We ran DFT (PBE) on Ga5As3Sb2 in Cm, no. 8 (-0.75% biaxial strain in the (001) plane) and found that its cell parameter a is 13.82 Å, its unit-cell parameter b is 4.176 Å, its unit-cell parameter c is 10.31 Å, its mass density is 5.215 g/cm3, its average nearest-neighbor distance ⟨d_NN⟩ is 2.530 Å and its shortest As–neighbor distance in the first coordination shell is 2.493 Å.

We ran DFT (PBEsol) on alpha-Ga2O3 in R-3c (+3% biaxial strain in the (0001) plane) (remark: doubtful) and found that its energy relative to the unstrained structure is 22.58 meV/atom.

When CrTiSiN in R3m, no. 160 (-2% biaxial strain in the (0001) plane) is calculated with DFT (PBEsol), the cell parameter a is 2.843 Å, the unit-cell parameter c is 19.02 Å, the mass density is 5.312 g/cm3, the average nearest-neighbor distance ⟨d_NN⟩ is 2.116 Å, the shortest Cr–neighbor distance in the first coordination shell is 1.918 Å and the d_max from Cr to its first coordination shell is 1.918 Å.

When PdNiGeSi in Pmn21, no. 31 is calculated with PET-OMat-S (machine-learned potential), the volume is 14 Å^3/atom.

As measured, GeS (Pnma) has a band gap of 1.8 eV (300 K). When germanium monosulfide in Cmcm, no. 63 is calculated with HSE06@PBE, the computed energy band gap is 0.8 eV.

We ran DFT-LDA on Sn2Cd2SSe3 in Pm, no. 6 and found that its volume is 23 Å^3/atom.

We ran PET-OMat-S+D3(BJ) (machine-learned potential) on Hf3S5Se in P3m1, no. 156 and found that its B_0 is 42 GPa.

We ran DFT (PBEsol) on TaNbC (tantalum niobium carbide) in P3m1, no. 156 (P3m1 order with 50% unlike pairs) and found that its DOS within ~0.4 eV of E_F is 0.368 states/eV per atom and its ΔE relative to the P3m1 ordered structure (33% unlike pairs) is -1.857 meV/atom.

When TaNb4CrN6 (tantalum niobium chromium nitride) in P3m1, no. 156 (+0.8% uniaxial strain along [11-20]) is calculated with PET-MAD-S 1.6 (machine-learned potential), the volume is 11 Å^3/atom.

We ran DFT (PBEsol) on anti-CdCl2-type caesium oxide (at 6 GPa) and found that its m_h* (harmonic average over directions) is 0.992 m0.

We ran PET-OMat-S (machine-learned potential) on a freestanding sheet of ZrTiTe4 (zirconium titanium telluride) (+1.2% biaxial strain in its plane) and found that its lowest zone-center optical phonon frequency (negative if imaginary) is 56.88 cm-1.

We ran DFT (PBEsol) on a freestanding sheet of Sn3S2Se4 and found that its cell parameter a is 6.487 Å, its average nearest-neighbor distance ⟨d_NN⟩ is 2.634 Å and its height difference Δz between the highest and lowest atoms is 3.203 Å.